First-principles data

We ran r2SCAN on cubic Mn2FeGe (F-43m) and found that its interband ε2 (0.5 eV) is 70, its interband ε2 (0.75 eV) is 44, its interband ε2 (1 eV) is 30, its interband ε2 (1.25 eV) is 26, its interband ε2 (1.5 eV) is 22 and its interband ε2 (2 eV) is 23.
When tetragonal NiRhAl2 (P4/mmm) is calculated with r2SCAN, the interband ε2 (3 eV) is 9.6 and the interband ε2 (5 eV) is 5.6.
When NbV4Fe5 (P4/mmm) is calculated with r2SCAN, the interband ε2 (3 eV) is 23 and the interband ε2 (5 eV) is 9.8.
When tetragonal Co3Pt (I4/mmm) is calculated with r2SCAN, the interband ε2 (3 eV) is 16 and the interband ε2 (5 eV) is 6.4.
We ran r2SCAN on orthorhombic TiZn6Al (Cmmm) and found that its interband ε2 (3 eV) is 29 and its interband ε2 (5 eV) is 5.9.
When orthorhombic TaNiB (Pnma) is calculated with r2SCAN, the interband ε2 (0.5 eV) is 29, the interband ε2 (0.75 eV) is 40, the interband ε2 (1 eV) is 42, the interband ε2 (1.25 eV) is 43, the interband ε2 (1.5 eV) is 37 and the interband ε2 (2 eV) is 25.
We ran r2SCAN on tetragonal Zr2AgAl2 (P4/mbm) and found that its interband ε2 (0.5 eV) is 47, its interband ε2 (0.75 eV) is 33, its interband ε2 (1 eV) is 22, its interband ε2 (1.25 eV) is 26, its interband ε2 (1.5 eV) is 28 and its interband ε2 (2 eV) is 23.
When cubic HfRhPdSn (F-43m) is calculated with r2SCAN, the interband ε2 (0.5 eV) is 31, the interband ε2 (0.75 eV) is 28, the interband ε2 (1 eV) is 22, the interband ε2 (1.25 eV) is 26, the interband ε2 (1.5 eV) is 16 and the interband ε2 (2 eV) is 12.
When orthorhombic Sr2AgIn5 (Cmcm) is calculated with r2SCAN, the interband ε2 (0.5 eV) is 52, the interband ε2 (0.75 eV) is 49, the interband ε2 (1 eV) is 37, the interband ε2 (1.25 eV) is 32, the interband ε2 (1.5 eV) is 33 and the interband ε2 (2 eV) is 24.
When tetragonal Y3Co4B4C3 (I4/mmm) is calculated with r2SCAN, the interband ε2 (3 eV) is 10 and the interband ε2 (5 eV) is 6.1.
We ran r2SCAN on hexagonal Ca3Ni8In4 (P6_3mc) and found that its interband ε2 (0.5 eV) is 90, its interband ε2 (0.75 eV) is 49, its interband ε2 (1 eV) is 40, its interband ε2 (1.25 eV) is 33, its interband ε2 (1.5 eV) is 27 and its interband ε2 (2 eV) is 16.
We ran r2SCAN on cubic LaMgCuAg (F-43m) and found that its interband ε2 (3 eV) is 9.2 and its interband ε2 (5 eV) is 6.6.
We ran r2SCAN on Zr4Ag5 (I4/mmm) and found that its interband ε2 (3 eV) is 11 and its interband ε2 (5 eV) is 7.8.
We ran r2SCAN on Mn2NbGa (P4/mmm) and found that its interband ε2 (3 eV) is 21 and its interband ε2 (5 eV) is 11.
We ran r2SCAN on Sc4Rh5In (P4/mmm) and found that its interband ε2 (3 eV) is 8.1 and its interband ε2 (5 eV) is 13.
When Y2Cu2In (P4/mbm) is calculated with r2SCAN, the interband ε2 (0.5 eV) is 49, the interband ε2 (0.75 eV) is 31, the interband ε2 (1 eV) is 34, the interband ε2 (1.25 eV) is 27, the interband ε2 (1.5 eV) is 16 and the interband ε2 (2 eV) is 14.
We ran r2SCAN on tetragonal Ba2In4Sn3Ge (P-4m2) and found that its interband ε2 (0.5 eV) is 33, its interband ε2 (0.75 eV) is 26, its interband ε2 (1 eV) is 16, its interband ε2 (1.25 eV) is 16, its interband ε2 (1.5 eV) is 19 and its interband ε2 (2 eV) is 25.
We ran r2SCAN on tetragonal Ca6ZnIn (I4/mmm) and found that its interband ε2 (3 eV) is 4.4 and its interband ε2 (5 eV) is 3.4.
When tetragonal YScIn2 (P4/mmm) is calculated with r2SCAN, the interband ε2 (0.5 eV) is 36, the interband ε2 (0.75 eV) is 32, the interband ε2 (1 eV) is 27, the interband ε2 (1.25 eV) is 17, the interband ε2 (1.5 eV) is 17 and the interband ε2 (2 eV) is 18.
When rhombohedral CaPd4Zn2Al (R-3m) is calculated with r2SCAN, the interband ε2 (0.5 eV) is 78, the interband ε2 (0.75 eV) is 36, the interband ε2 (1 eV) is 20, the interband ε2 (1.25 eV) is 9.9, the interband ε2 (1.5 eV) is 9.4 and the interband ε2 (2 eV) is 10.
When monoclinic Ca3Ag2Au4 (C2/m) is calculated with r2SCAN, the interband ε2 (0.5 eV) is 47, the interband ε2 (0.75 eV) is 21, the interband ε2 (1 eV) is 11, the interband ε2 (1.25 eV) is 14, the interband ε2 (1.5 eV) is 15 and the interband ε2 (2 eV) is 12.
When hexagonal Sc3Ni2CuZn3 (P-62m) is calculated with r2SCAN, the interband ε2 (0.5 eV) is 79, the interband ε2 (0.75 eV) is 57, the interband ε2 (1 eV) is 33, the interband ε2 (1.25 eV) is 25, the interband ε2 (1.5 eV) is 16 and the interband ε2 (2 eV) is 19.
When NbW5Mo2 (I4/mmm) is calculated with r2SCAN, the interband ε2 (0.5 eV) is 33, the interband ε2 (0.75 eV) is 24, the interband ε2 (1 eV) is 23, the interband ε2 (1.25 eV) is 29, the interband ε2 (1.5 eV) is 32 and the interband ε2 (2 eV) is 27.
We ran r2SCAN on tetragonal Nb2CuIn (P4/mmm) and found that its interband ε2 (0.5 eV) is 41, its interband ε2 (0.75 eV) is 28, its interband ε2 (1 eV) is 26, its interband ε2 (1.25 eV) is 22, its interband ε2 (1.5 eV) is 20 and its interband ε2 (2 eV) is 17.